First-principles data

## low-density a-InGaZnO4 (ρ = 4.75 g/cm³), In atom (bonded to 5 O; 2.29 Å from the defect) at an O vacancy (charge +2; the missing O was bonded to 1 In, 1 Ga and 1 Zn; nearest metals Zn at 1.7 Å, In at 2.3 Å, Ga at 2.3 Å, Ga at 3.3 Å and Zn at 3.5 Å)
LAK on r²SCAN geometries results
remark: such values missed their lab check, which had only other elements; a learned potential made the glass
quadrupole coupling C_Q of ¹¹⁵In: 290 MHz